Calculated properties

At the MACE-MPA-0 (machine-learned potential) level, Ti3Mo5 (Cmmm) shows a bulk modulus of 185 GPa.
According to DFT-PBEsol, MgHg2F6 (P-31m) has a bulk modulus of 81 GPa.
At the PET-OMat-S (machine-learned potential) level, LaNiSn (P6_3/mmc) shows a bulk modulus of 64 GPa.
According to DFT-r2SCAN, Hf3Nb3Ir2 (Pmm2) has a bulk modulus of 194 GPa.
At the PET-MAD-S 1.6 (machine-learned potential) level, AlScPt2Ga2 (P-3m1) shows a bulk modulus of 125 GPa.
At the PET-MAD-S 1.6 (machine-learned potential) level, K5H4Cl (R-3m) shows a bulk modulus of 15 GPa.
At the PET-OMat-S (machine-learned potential) level, Ti6IrBi (Pm-3) shows a bulk modulus of 134 GPa.
According to PET-OMat-S (machine-learned potential), MgCr5Se8 (F-43m) has a bulk modulus of 67 GPa.
At the MACE-MPA-0 (machine-learned potential) level, Sc4CoCu3 (P4/mmm) shows a bulk modulus of 86 GPa.
According to PET-OMat-S (machine-learned potential), CaZn (Pm-3m) has a bulk modulus of 30 GPa.
According to DFT-PBEsol, HfTiNbGe (P4mm) has a bulk modulus of 142 GPa.
According to PET-OMat-S (machine-learned potential), TiCo2 (C2/m) has a bulk modulus of 171 GPa.
According to DFT-r2SCAN, InHF2 (P6_3/mmc) has a bulk modulus of 23 GPa.
According to PET-OMat-S (machine-learned potential), SrNiPt3S5O3 (Cm) has a bulk modulus of 49 GPa.
According to PET-MAD-S 1.6 (machine-learned potential), Pb2HgS2Te (Cm) has a bulk modulus of 21 GPa.
According to PET-OMAD-S (machine-learned potential), NaPbSb (P6_3mc) has a bulk modulus of 24 GPa.
At the DFT-HSE06 level, FePdS2 (P-6m2) shows a bulk modulus of 71 GPa.
At the PET-MAD-S 1.6 (machine-learned potential) level, BaLiSeF (P4/nmm) shows a bulk modulus of 42 GPa.
At the DFT-PBEsol level, Ba3Zn2Sn4 (C2/m) shows a bulk modulus of 40 GPa.
At the PET-OMAD-S (machine-learned potential) level, Ta6CuAu (P4/mmm) shows a bulk modulus of 185 GPa.
According to EAM (force field), Pt2AgCu2 (I4mm) has a bulk modulus of 155 GPa.
At the MACE-MPA-0 (machine-learned potential) level, ScCo2Ga4 (R-3m) (in the unit cell of ScIr2Ga4) shows a bulk modulus of 62 GPa.
At the DFT-r2SCAN level, TlNa4Cl5 (Immm) shows a bulk modulus of 25 GPa.
At the Stillinger-Weber (force field) level, Cd3HgSeS3 (Ima2) shows a bulk modulus of 60 GPa.
According to rVV10+SOC, SrSn2Te3 (P-3m1) has a bulk modulus of 38 GPa.
According to MACE-MPA-0 (machine-learned potential), CoCu5 (C2/m) has a bulk modulus of 138 GPa.
At the rVV10 level, NOBr (Pnma) shows a bulk modulus of 14 GPa.
According to DFT-HSE06, TaPd6Bi (P4/mmm) has a bulk modulus of 163 GPa.
According to MACE-MPA-0 (machine-learned potential), Ru5InAl4 (P4/mmm) has a bulk modulus of 181 GPa.
According to PET-OMAD-S (machine-learned potential), ZnAl2SnN4 (Pm) has a bulk modulus of 168 GPa.
According to SevenNet-0 (machine-learned potential), Cs2RhCl5 (P4/mmm) has a bulk modulus of 12 GPa.
At the PET-OMAD-S (machine-learned potential) level, Na2AgPd3Al4 (P-4m2) (remark: doubtful: it relaxed to a cell whose proportions differ from the given one's by over 8%) shows a bulk modulus of 71 GPa.